With r2SCAN+rVV10, we obtain for NF3 adsorbed on hydroxylated monoclinic HfO2(-111), with 2.3 terminal OH, 2.3 bridging OH and 2.3 H2O per nm² (coverage 0.76 per nm², intact) (remark: at best metastable, as a reacted form is lower in r2SCAN+rVV10) a minimum N-Hf distance between adsorbate N and surface Hf of 2.69 Å and a largest change in F-N bond length on adsorption of -0.018 Å.